Simulation summary

We ran PBEsol on HfSiC2 in P3m1 and found that its orientationally averaged refractive index in the long-wavelength limit is 3.460. We ran PBEsol on Sr2NBr in R-3m and found that its orientationally averaged refractive index in the long-wavelength limit is 2.268. We ran PBEsol on AlGaInP3 in Imm2 and found that its orientationally averaged refractive index in the long-wavelength limit is 3.170. When NbFeAs in F-43m is calculated with PBEsol, the orientationally averaged refractive index in the long-wavelength limit is 4.782 and the Δn (ne − no) is 0.000. We ran PBEsol on Al2GaP2As in I-4m2 and found that its orientationally averaged refractive index in the long-wavelength limit is 3.093. We ran PBEsol on Al4AsP3 in P-4m2 and found that its orientationally averaged refractive index in the long-wavelength limit is 2.935. When AgCaTeF in P4/nmm is calculated with PBEsol, the orientationally averaged refractive index in the long-wavelength limit is 2.704. We ran PBEsol on Al2ScInN4 in R-3m and found that its orientationally averaged refractive index in the long-wavelength limit is 2.763 and its Δn (ne − no) is 0.023. When ZnCdMgS3 in P3m1 is calculated with PBEsol, the orientationally averaged refractive index in the long-wavelength limit is 2.326. When half-Heusler NiTiGe is calculated with PBEsol, the orientationally averaged refractive index in the long-wavelength limit is 4.657 and the Δn (ne − no) is 0.000. We ran LDA on PtHfSi in F-43m and found that its orientationally averaged refractive index in the long-wavelength limit is 3.909 and its Δn (ne − no) is 0.000. When InKSe2 in I4/mcm is calculated with PBEsol, the orientationally averaged refractive index in the long-wavelength limit is 2.478. We ran PBEsol on AlInScN3 in P3m1 and found that its orientationally averaged refractive index in the long-wavelength limit is 2.868 and its Δn (ne − no) is -0.005. We ran PBEsol on Al2InN3 in P-3m1 and found that its orientationally averaged refractive index in the long-wavelength limit is 2.566.